Compound; Space group; System; Method; Result
ferroelectric LiNbO3; R3c; Ta substituting for Nb, 1 in 8; GGA-PBEsol; "lattice constant a 5.134 Å; lattice constant c 13.81 Å; mean distance from the doped site to its 6 nearest neighbours 1.995 Å; change in volume per atom 0.013 %"
CuGaI4; C2/m; 2D sheet, N = 2 layers; PBE+D3(BJ); cleavage energy 0.27 J/m²
Co4Cu3Ag; P-6m2; -; PET-OMat-S (machine-learned potential); formation energy 0.25 eV per atom
In3P2As (100) surface; Imm2; 4.2 Å thick layer; HSE06@PBE; ionization potential 5.64 eV